Calculated properties

At the r²SCAN+rVV10 level, BPS4 (I222) shows an electrons per atom (filled shells, B 2p) of 2.3, an electrons per atom (filled shells, P 3p) of 2.8, an electrons per atom (filled shells, S 3p) of 4.3 and a band centre from the valence band top (filled shells, S 3p) of -2.97 eV.
According to DFT (r2SCAN), monoclinic Ti4TaRu (C2/m, No. 12) has an elastic constant (C44) of 62.9 GPa, an elastic constant (C55) of 55.7 GPa, an elastic constant (C66) of 73.2 GPa, an elastic constant (C15) of 0.7 GPa, an elastic constant (C25) of -11.1 GPa and an elastic constant (C35) of -3.5 GPa.
At the r²SCAN+rVV10 level, monoclinic Li(NH3)2Br (C2/c, No. 15) shows a distance to the next valence band of 0.00 eV.
At the DFT (r2SCAN) level, cubic Rh3Si7 (Im-3m, No. 229) shows a states at the Fermi level per eV per atom of its element (Rh 4d) of 0.017 and a states at the Fermi level per eV per atom of its element (Si 3p) of 0.015.